DFT results

With TPSSh, we obtain for S$_2$Sb$_4$Se$_3$Te [Pm, No. 6] (remark: doubtful: it includes the strain energy of another functional's geometry) an alloy formation enthalpy from the R$\bar{3}$m parent compounds Sb$_2$STe$_2$ and Sb$_2$SSe$_2$ of -3.960 meV per atom.
With LDA, we obtain for SSb$_2$SeTe [P2/m, No. 10] (remark: doubtful: it includes the strain energy of another functional's geometry) an alloy formation enthalpy from the R$\bar{3}$m parent compounds Sb$_2$STe$_2$ and Sb$_2$SSe$_2$ of 2.276 meV per atom.